Calculations on RuNbO4 (Cmmm) with a learned potential, on slabs that it relaxed and DFT didn't yield a mean surface energy γ of the equilibrium morphology (slabs relaxed by ML force field, not by DFT) of 1.477 J/m^2, a Wulff area fraction of the main facet family from slabs relaxed with a machine-learning potential but not with DFT of 24 %, a flatness of the Wulff polyhedron based on surface slabs relaxed only with a machine-learned force field of 1.31, an equilibrium crystal shape (ECS) elongation from MLFF-relaxed slabs without DFT relaxation of 1.02 and a sphericity Ψ of the Wulff construction from slabs optimized with a machine-learned interatomic potential and not with DFT of 0.94.

Calculations on cubic Zn<sub>3</sub>BeTe<sub>4</sub> (No. 215) (face: (1 1 1)) with a learned potential, on slabs that it relaxed and DFT didn't yield a mean surface energy γ of the equilibrium morphology (slabs relaxed by ML force field, not by DFT) of 0.47 J/m^2, a Wulff area fraction of the main facet family from slabs relaxed with a machine-learning potential but not with DFT of 99 %, a flatness of the Wulff polyhedron based on surface slabs relaxed only with a machine-learned force field of 1, an equilibrium crystal shape (ECS) elongation from MLFF-relaxed slabs without DFT relaxation of 1, a sphericity Ψ of the Wulff construction from slabs optimized with a machine-learned interatomic potential and not with DFT of 0.908 and a {111} contribution to the surface area of the equilibrium crystal shape (ECS), from slabs optimized with an ML potential rather than DFT of 0.00 %.